First-principles data

| Crystal | System | Method | Remark | ΔE_des of the etch product [eV] |
|---|---|---|---|---|
| (111) surface of copper with one adatom | reaction Cu(acac)* → Cu(acac)(g) at the added Cu atom (originally bonded to 3 Cu), 1.37 nm² supercell | r2SCAN+rVV10 | not checked against measurements | 2.76 |
| alpha-AlF3 (01-12), 5-fold coordinated site | reaction Al* + 3 F* → Al vacancy + AlF3(g) at a top Al atom (originally bonded to 5 F), 1.92 nm² supercell | ωB97M-V//r2SCAN+rVV10 | not checked against measurements | 5.46 |
| β-ZrF4(-111) | reaction Zr(acac)4* → Zr vacancy + Zr(acac)4(g) at a top Zr atom (originally bonded to 6 F), 1.80 nm² cell | rev-vdW-DF2//r2SCAN+rVV10 | not checked against measurements; a state may be metastable | 1.91 |
| NiCl2 (10-14) | reaction Ni(N2H4)* + 2 Cl* → Ni vacancy + NiCl2(N2H4)(g) at a top Ni atom (originally bonded to 5 Cl), 1.44 nm² supercell | RPBE//r2SCAN+rVV10 | not checked against measurements | 1.25 |
| fluorinated rutile SnO2 (110) facet with 9.3 × 10¹⁴ F atoms/cm² | reaction SnCl3* + F* → Sn vacancy + SnFCl3(g) at a top Sn atom (originally bonded to 5 O and 1 F), 1.29 nm² supercell | ωB97M-V//r2SCAN+rVV10 | not checked against measurements; a state may be metastable; sensitive to the slab's thickness | 2.58 |
| CuCl2(001) | reaction Cu(hfac)2* → Cu vacancy + Cu(hfac)2(g) at a top Cu atom (originally bonded to 4 Cl), 1.67 nm² cell | rev-vdW-DF2//r2SCAN+rVV10 | not checked against measurements; a lower magnetic state may exist; its electronic state is in doubt | 1.31 |
| LaCl3 (10-10) | reaction La(hfac)3* → La vacancy + La(hfac)3(g) at a top La atom (originally bonded to 8 Cl), 1.96 nm² supercell | ωB97M-V//r2SCAN+rVV10 | not checked against measurements; a state may be metastable | 4.31 |
| LiF(100) | reaction LiI* → Li vacancy + LiI(g) at a top Li atom (originally bonded to 5 F), 1.18 nm² cell | rev-vdW-DF2//r2SCAN+rVV10 | not checked against measurements | 2.86 |
| ZnF2 (110) | reaction Zn(C2H5)2* → Zn vacancy + Zn(C2H5)2(g) at a top Zn atom (originally bonded to 5 F), 1.65 nm² supercell | RPBE//r2SCAN+rVV10 | not checked against measurements; a state may be metastable | -0.64 |
| (111) surface of iridium with one adatom | reaction Ir(hfac)2* → Ir(hfac)2(g) at the added Ir atom (originally bonded to 3 Ir), 1.59 nm² supercell | rev-vdW-DF2//r2SCAN+rVV10 | not checked against measurements | 3.74 |
| a-Al2O3 with 7.2 F/nm² | reaction Al(py)* + 3 F* → Al vacancy + AlF3(py)(g) (py = pyridine) at a top Al atom (originally bonded to 2 O and 2 F), 1.11 nm² supercell | HSE06-D3(BJ)//r2SCAN+rVV10 | not checked against measurements; one patch of a glass that a learned potential made; the surface is metastable, as it has a lower form | 3.22 |
| YF3(010) | reaction YH* + 2 F* → Y vacancy + YHF2(g) at a top Y atom (originally bonded to 8 F), 1.66 nm² cell | rev-vdW-DF2//r2SCAN+rVV10 | not checked against measurements | 5.57 |